Calculated properties

According to r2SCAN+D3(BJ), trigonal NbSn₄S₈Se₂ in P3̄m1, no. 164 has an a-axis lattice constant of 3.639 angstrom and a cell length c of 29.93 angstrom. According to DFT (r2SCAN), trigonal Mg₅CdSSe₅ in P31m, no. 157 has a formation energy of -1.4 eV atom⁻¹. At the HISS level, a (010) slab of orthorhombic ZrTiGe₂O₈ in Cmm2, no. 35 (9.8 Å thin film) shows a calculated minimum vertical band gap of 3.707 eV. According to DFT (r2SCAN), a (110) slab of cubic CuZnAs in F4̄3m, no. 216 (8.1 Å thin film) has a density of states within about 0.2 eV of the Fermi energy of 0.161 states/eV per atom. At the DFT (r2SCAN) level, the neutral nickel vacancy (V_Ni) in orthorhombic Na₂NiO₂ in Cmc2₁, no. 36 (supercell of 30 atoms) shows a total magnetization of the cell of 2 Bohr magnetons and a max. atomic spin moment ms of 0.551 Bohr magnetons. In experiments on CoSe2 (pyrite, Pa-3), the band gap is 0 eV (a metal, no gap). According to DFT (r2SCAN), monoclinic cobalt diselenide (CoSe₂) in C2/m, no. 12 has a calculated band gap of 0.0 eV. At the DFT-LDA level, a (110) slab of tetragonal CaBi in P4/mmm, no. 123 (10.5 Å thin film) (remark: doubtful: it includes the strain energy of another functional's geometry) shows a surface energy per unit area of 0.5 J/m2. At the rev-vdW-DF2 level, Mg3Y3Au2Ga in P-62m shows a density of states within about 0.4 eV of the Fermi energy of 0.625 states/eV per atom.